DFT results

We ran hybrid DFT (HSE06) on a rhombohedral AgBS2(11-20) slab (space group R3c) (Ag-terminated, with AgS beneath, from the bulk band edges) and found that its electron affinity is 2.65 eV.
When the (101) surface of BeGeAs2 (space group I-42d) (ending in half a plane of As over Be, from the bulk band edges) is calculated with DFT (r2SCAN), the electron affinity is 3.79 eV.
When the (10-14) surface of KBiSe2 (space group R-3m) (ending in Se over KBi, from the bulk band edges) is calculated with r²SCAN+rVV10, the electron affinity is 3.41 eV.
When an orthorhombic lanthanum indate(001) slab (O-terminated, with 2 O and La beneath, from the bulk band edges) is calculated with DFT (r2SCAN), the electron affinity is 2.08 eV.
We ran hybrid DFT (HSE06) on the (103) surface of BiSbS3 (space group Pnma) (ending in S (out of BiSbS) over Sb, BiS, S and S, from the bulk band edges) and found that its electron affinity is 3.94 eV.
When the (110) surface of Ag5SiO4 (space group Pnnm) (ending in 2 O (out of Ag2O2) over 2 Ag (out of Ag2O2) and Si, from the bulk band edges) is calculated with DFT (r2SCAN), the electron affinity is 5.27 eV.
When the (100) surface of zinc-blende MgSe (space group F-43m) (ending in half a plane of Mg over Se, from the bulk band edges) is calculated with hybrid DFT (HSE06), the electron affinity is 2.52 eV.
We ran DFT (r2SCAN) on the (001) surface of CaSiN2 (space group Pbca) (ending in N over CaSi, N, N, CaSi, N, N and CaSi, from the bulk band edges) and found that its electron affinity is 0.63 eV.